PBEsol predicts that La3TeS2 [P-3m1] has an elastic stiffness constant C33 of 104.2 GPa, an elastic stiffness constant C44 of 62.89 GPa, an unscreened plasma energy averaged over polarisation directions of 3.730 eV, an intraband plasma frequency ω_p (E ∥ ab) of 3.760 eV, a Drude plasma energy ħω_p along the c axis of 3.670 eV and a bulk resistivity × MFP, directional mean of 18.81 10⁻¹⁶ Ω m².

PBEsol gives Mg₂TeF₂ [#139] an elastic stiffness constant C33 of 132.5 GPa, an elastic stiffness constant C44 of 20.72 GPa, a Poisson's ratio (Voigt–Reuss–Hill average) of 0.320, a polycrystalline P-wave velocity of 4.979 km/s, a shear sound speed (polycrystalline) of 2.562 km/s and a Debye temperature derived from elastic moduli of 344.4 K.

LDA gives InSiO₃ [#162] an elastic stiffness constant C33 of 180.8 GPa, an elastic stiffness constant C44 of 41.50 GPa, a highest Gamma-point phonon wavenumber of the calculated cell of 870.4 cm⁻¹, a Poisson's ratio (Voigt–Reuss–Hill average) of 0.314, a polycrystalline P-wave velocity of 6.582 km/s and a shear sound speed (polycrystalline) of 3.430 km/s.

PBEsol gives CsRbZn₂Bi₂ [#99] an elastic stiffness constant C33 of 19.47 GPa, an elastic stiffness constant C44 of 6.52 GPa, a Poisson's ratio (Voigt–Reuss–Hill average) of 0.254, a polycrystalline P-wave velocity of 2.174 km/s, a shear sound speed (polycrystalline) of 1.249 km/s and a Debye temperature derived from elastic moduli of 128.0 K.

PBEsol predicts that ZrNiSi₂ [#129] has an elastic stiffness constant C33 of 196.1 GPa, an elastic stiffness constant C44 of 124.6 GPa, a Poisson's ratio (Voigt–Reuss–Hill average) of 0.239, a polycrystalline P-wave velocity of 6.810 km/s, a shear sound speed (polycrystalline) of 3.990 km/s and a Debye temperature derived from elastic moduli of 535.9 K.

PBEsol gives BeCd₃TeS₃ [#160] an elastic stiffness constant C33 of 106.3 GPa, an elastic stiffness constant C44 of 19.74 GPa, a Poisson's ratio (Voigt–Reuss–Hill average) of 0.339, a polycrystalline P-wave velocity of 4.229 km/s, a shear sound speed (polycrystalline) of 2.085 km/s and a Debye temperature derived from elastic moduli of 242.8 K.

HSE06+D3(BJ) predicts that V₃Se₂ [#139] has an elastic stiffness constant C33 of 119.9 GPa, an elastic stiffness constant C44 of 30.85 GPa and a Poisson's ratio (Voigt–Reuss–Hill average) of 0.233.

PBEsol predicts that Mg₃Pd₃In [#166] has an elastic stiffness constant C33 of 139.1 GPa, an elastic stiffness constant C44 of 23.70 GPa, a Poisson's ratio (Voigt–Reuss–Hill average) of 0.363, a polycrystalline P-wave velocity of 4.424 km/s, a shear sound speed (polycrystalline) of 2.050 km/s and a Debye temperature derived from elastic moduli of 262.7 K.

PBEsol gives CuInGa₄S₈ [#111] an elastic stiffness constant C33 of 65.40 GPa, an elastic stiffness constant C44 of 31.92 GPa, a Poisson's ratio (Voigt–Reuss–Hill average) of 0.262, a polycrystalline P-wave velocity of 4.521 km/s, a shear sound speed (polycrystalline) of 2.566 km/s and a Debye temperature derived from elastic moduli of 309.0 K.

HSE06 predicts that SrLaRh₂N₂ [#115] has an elastic stiffness constant C33 of 146.1 GPa, an elastic stiffness constant C44 of 35.32 GPa, a Poisson's ratio (Voigt–Reuss–Hill average) of 0.318, a polycrystalline P-wave velocity of 5.153 km/s, a shear sound speed (polycrystalline) of 2.662 km/s and a Debye temperature derived from elastic moduli of 338.1 K.

PBEsol gives YGaSi2 [P4/mmm] an elastic stiffness constant C33 of 124.6 GPa, an elastic stiffness constant C44 of 52.92 GPa, an unscreened plasma energy averaged over polarisation directions of 7.341 eV, an intraband plasma frequency ω_p (E ∥ ab) of 7.297 eV, a Drude plasma energy ħω_p along the c axis of 7.429 eV and a bulk resistivity × MFP, directional mean of 9.389 10⁻¹⁶ Ω m².

PBEsol gives Hf₂ZrN₂ [#160] an elastic stiffness constant C33 of 378.1 GPa, an elastic stiffness constant C44 of 24.77 GPa, an unscreened plasma energy averaged over polarisation directions of 3.022 eV, an intraband plasma frequency ω_p (E ∥ ab) of 2.824 eV, a Drude plasma energy ħω_p along the c axis of 3.382 eV and a bulk resistivity × MFP, directional mean of 15.56 10⁻¹⁶ Ω m².